Computed values

- non-crystalline SiO₂ carrying 4.1 OH per nm² of surface, O atom (in C2F3O2; bonded to C; accepting an H bond from O) of the adsorbed product of the step OH* + CF3COOH → O2CCF3* + H2O, coverage 0.69 per nm²: r²SCAN ΔSCF on r²SCAN+rVV10 geometries (remark: its lab check passed, but had no case like this; one small patch, and a learned potential made the glass; the surface is metastable, as it has a lower form; the product may have lower forms) O 1s XPS binding energy referred to the vacuum level of the surface before adsorption and calibrated to a single measured peak 538.94 eV, O 1s relative binding energy (substrate line set to zero) 0.74 eV, initial-state O 1s chemical shift referenced to the substrate signal 0.57 eV, final-state component of the O 1s CLS (referenced to the substrate line) 0.17 eV
- bare (1̄11) surface of monoclinic HfO₂, surface O atom (bonded to 3 Hf, and to Mo of the adsorbate; 0.6 Å below the adsorbate-free surface's top heavy atom) beside the adsorbed product of the step MoF6 → MoF5* + F*, coverage 0.76 per nm²: r²SCAN ΔSCF on r²SCAN+rVV10 geometries (remark: its lab check passed, but had no case like this; the product may have lower forms) O 1s XPS binding energy referred to the vacuum level of the surface before adsorption and calibrated to a single measured peak 535.78 eV, O 1s relative binding energy (substrate line set to zero) 0.30 eV, initial-state O 1s chemical shift referenced to the substrate signal 0.34 eV, final-state component of the O 1s CLS (referenced to the substrate line) -0.04 eV
- hydroxyl-covered (0001) face of alpha-Al₂O₃ bearing 15.3 bridged OH groups per square nanometre, surface O atom (bonded to H and 2 Al, and to Zr of the adsorbate; donating 2 H bonds to O; level with the adsorbate-free surface's top heavy atom; one of 3 alike) beside intact adsorbed ZrCl4, coverage 0.73 per nm²: PBEsol ΔSCF on r²SCAN+rVV10 geometries (remark: its lab check passed, but had no case like this) O 1s XPS binding energy referred to the vacuum level of the surface before adsorption and calibrated to a single measured peak 536.05 eV, O 1s relative binding energy (substrate line set to zero) 1.71 eV